DFT results

With transition-state theory on optB88-vdW//r2SCAN+rVV10, we obtain for the reaction C6H9* + H2 → BuCCH + H* at a full inhibitor layer of 1-hexyne (bound by BuCCH → C6H9* + ½ H2; 6.1 per nm²) on pristine Cu(111) (1.48 nm² cell, gas at 10 Pa) (remark: r2SCAN+rVV10 missed its lab check on layers' densities and losses; a higher saddle may lie on the way; a lower path may exist) a log10 of the reverse rate constant in s⁻¹ at 250 °C of 2.1 and a log10 of the fraction of impinging molecules that react at 250 °C of -15.4.
With r2SCAN+rVV10, we obtain for the reaction Ru(tmm)(CO)3 → Ru(tmm)(CO)2* + CO* (Ru(tmm)(CO)3 = tricarbonyl(trimethylenemethane)ruthenium) at a full inhibitor layer of (dimethylamino)dimethyl(octyl)silane (bound by SiMe2(nOct)(NMe2) → SiC12H28N* + ½ H2; 1.9 per nm²), less one molecule per cell, on bare Ru(0001) (1.57 nm² cell) (remark: not checked against measurements; from a constrained structure, not a true saddle; the reference layer relaxed to a lower form; the top may be a constrained point on the way into the layer) a transition-state energy referenced to the reactants at infinite separation of -0.41 eV and a change in transition-state energy due to the inhibitor (inhibited − uninhibited, most favorable site on each) of 3.52 eV.
With HSE06-D3(BJ)//r2SCAN+rVV10, we obtain for the reaction O-H* + Ru(tmm)(CO)3 → O-Ru(CO)3(tmm·H)* (Ru(tmm)(CO)3 = tricarbonyl(trimethylenemethane)ruthenium) at a full inhibitor layer of (dimethylamino)dimethyl(3,3,3-trifluoropropyl)silane (bound by SiMe2(C2H4CF3)(NMe2) + H* → SiC5H10F3* + C2H7N; 2.1 per nm²), less one molecule per cell, on amorphous SiO2 with 4.1 OH per nm² (1.45 nm² cell) (remark: not checked against measurements; one patch of a glass that a learned potential made; the slab has a lower form) a transition-state energy referenced to the reactants at infinite separation of 0.73 eV, an activation barrier from the adsorbed state of 1.48 eV, a change in transition-state energy due to the inhibitor (inhibited − uninhibited, most favorable site on each) of 0.61 eV and a final-state energy with products adsorbed, relative to reactants at infinite separation of -0.57 eV.
With transition-state theory on rev-vdW-DF2//r2SCAN+rVV10, we obtain for tris(acetylacetonato)ruthenium adsorbed on a-HfO₂ with an OH site density of 6.7 sites/nm² (2.39 nm² cell) (remark: not checked against measurements; one patch of a glass that a learned potential made) an Arrhenius Ea for molecular desorption at 250 °C of 1.09 eV, a log10(k_des/s⁻¹) for molecular desorption at 150 °C of 7.9, a log10(k_des/s⁻¹) for molecular desorption at 250 °C of 10.4 and a log10(k_des/s⁻¹) for molecular desorption at 350 °C of 12.1.